Calculated properties

crystal, symmetry, case, method, remark, surface energy [J/m2]
Sr₂GeNAs (010), "P2₁/m, No. 11", 7.9 Å film, DFT-PBEsol, -, 0.55
lead diselenide (100), "I4/mcm, No. 140", 9.6 Å film, DFT-PBEsol, -, 0.38
Ag2H2F5, Immm, "(010) surface, 7.2 Å film", HSE03, doubtful: it includes the strain energy of another functional's geometry, 0.10
HfCu₂ (112̄0), "P6/mmm, No. 191", 10.6 Å film, DFT-r2SCAN, -, 2.17
Ba2CaS3, Immm, "(100) surface, 6.4 Å film", DFT-HSE06, -, 0.82
Pd2AuGa2, P4/mbm, "(100) surface, 3.6 Å film", PET-OMat-S (machine-learned potential), -, 1.02
Hf5AlPb2, I4/mcm, "(101) surface, 7.4 Å film", DFT-PBEsol, -, 1.72
NbIr₃ (311), "Pm3̄m, No. 221", 7.0 Å film, SCAN+rVV10, doubtful: it includes the strain energy of another functional's geometry, 3.92
La₃Cu₂Zn₇ (100), "C2/m, No. 12", 13.2 Å film, r²SCAN+SOC, doubtful: it includes the strain energy of another functional's geometry, 0.96
Zn₅Se₃Te₂ (112̄0), "R3m, No. 160", 4.1 Å film, PET-OMat-S+D3(BJ) (machine-learned potential), -, 0.40
PuSbTe (100), "P4/nmm, No. 129", 8.5 Å film, DFT-PBEsol, -, 0.89
ZrIrP (100), "Pnma, No. 62", 16.2 Å film, GAM, doubtful: it includes the strain energy of another functional's geometry, 2.51
MnAl₅ (101̄0), "P6̄2m, No. 189", 16.2 Å film, DFT (LDA), doubtful: it includes the strain energy of another functional's geometry, 1.46
La₂Pd₂Te (100), "P4/mbm, No. 127", 11.7 Å film, DFT-r2SCAN, doubtful: it includes the strain energy of another functional's geometry, 1.01
W3Cr, Fm-3m, "(110) surface, 8.7 Å film", vdW-DF-cx, doubtful: it includes the strain energy of another functional's geometry, 3.79
La2Cr2CSi2, I4/mmm, "(100) surface, 7.9 Å film", DFT-HSE06, doubtful: it includes the strain energy of another functional's geometry, 0.67
Ti₂Nb₃N₅ (001), "C2/m, No. 12", 19.4 Å film, r²SCAN-L, doubtful: it includes the strain energy of another functional's geometry, 1.83
SrAgAl₂Si (010), "Imm2, No. 44", 8.8 Å film, DFT-HSE06, doubtful: it includes the strain energy of another functional's geometry, 0.91
Y₃Au₂Ge₄ (010), "C2/m, No. 12", 8.7 Å film, DFT-r2SCAN, -, 1.07
Pb₂Cd₂S₃Te (010), "Cm, No. 8", 4.1 Å film, DFT-HSE06, "doubtful: the cells may differ in a second way, such as a distortion that only some of them made, so their differences needn't come from the stated change", 0.11
RbInPo (001), "Cmcm, No. 63", 8.3 Å film, PET-MAD-S 1.6 (machine-learned potential), -, 0.34
CeCoGe (100), "P4/nmm, No. 129", 4.1 Å film, BEEF-vdW, doubtful: it includes the strain energy of another functional's geometry, 1.13
silver aluminium telluride (110), "Pmn2₁, No. 31", 7.9 Å film, SevenNet-0 (machine-learned potential), -, 0.14
Fe₂IrAl₃ (110), "P4/mmm, No. 123", 4.1 Å film, DFT-r2SCAN, -, 1.60
Mg4In5Ga, P-1, "(100) surface, 10.2 Å film", DFT (LDA), doubtful: it includes the strain energy of another functional's geometry, 0.72
AuBi (110), "Fm3̄m, No. 225", 14.4 Å film, DFT-PBEsol, -, 0.63
Mg5Pd6Sn, P2/m, "(001) surface, 19.9 Å film", DFT-r2SCAN, -, 1.25
Zr₂IrP (001), "P2₁/m, No. 11", 21.2 Å film, DFT-PBEsol, -, 2.00
Ca₂Fe₂Ge₂N (010), "C2/m, No. 12", 5.9 Å film, SevenNet-l3i5 (machine-learned potential), -, 1.07
Pt₈PdAl₂ (001), "C2/m, No. 12", 5.9 Å film, PET-OMat-S (machine-learned potential), -, 1.74
Y₃Sc₂ (112̄0), "R3̄m, No. 166", 6.8 Å film, WC, doubtful: it includes the strain energy of another functional's geometry, 1.33
Cd₂ZnSe₃ (010), "Imm2, No. 44", 18.9 Å film, r²SCAN+D3(BJ)-ATM, -, 0.48